Calculated properties

When tetragonal titanium aluminide (#123) (L1_0 structure, (001) plane stretched equally in both in-plane directions, free to relax along its normal) is calculated with DFT (r2SCAN) (remark: run without spin, though a magnetic state lies lower at the highest stress; past the first instability in r2SCAN), the in-plane normal stress in the [100] direction at the highest stress (tensile positive, compressive negative) is 9.12 GPa, the in-plane normal stress component orthogonal to [100] at the stress maximum (positive if tensile) is 9.12 GPa, the d_min(Ti–Ti) at peak stress (neighbor pairs of the unstrained lattice) is 3.04 Å, the max. Ti-Ti interatomic distance at max. stress (zero-strain neighbor list) is 3.04 Å, the d_min(Al–Al) at peak stress (neighbor pairs of the unstrained lattice) is 3.04 Å and the max. Al-Al interatomic distance at max. stress (zero-strain neighbor list) is 3.04 Å.

When tetragonal tantalum trialuminide (#139) (D0₂₂ structure, uniaxial strain (not stress) normal to (100), lateral lattice constrained) is calculated with DFT (r2SCAN) (remark: past the first instability in r2SCAN), the in-plane normal stress in the [010] direction at the highest stress (tensile positive, compressive negative) is 13.0 GPa, the in-plane normal stress component orthogonal to [010] at the stress maximum (positive if tensile) is 5.55 GPa, the d_min(Ta–Al) at peak stress (neighbor pairs of the unstrained lattice) is 2.84 Å, the largest separation of initially neighbouring tantalum and aluminum atoms at the highest stress reached is 3.21 Å, the d_min(Al–Al) at peak stress (neighbor pairs of the unstrained lattice) is 2.89 Å and the max. Al-Al interatomic distance at max. stress (zero-strain neighbor list) is 3.16 Å.